We ran r2SCAN+rVV10 on CrSnSe<sub>3</sub> [R-3, rhombohedral] and found that its gap slope with pressure is -62.1 meV/GPa, its calculated gap slope with log volume is 1.99 eV, its calculated least direct gap slope with log volume is -0.14 eV, its log moment slope with log volume is 0.21 and its hydrostatic bulk modulus is 32.1 GPa.